{"compound": "NiIr2O5", "space_group": "Cmcm", "method": "r2SCAN+U", "atomic volume [Å3/atom]": 11.9}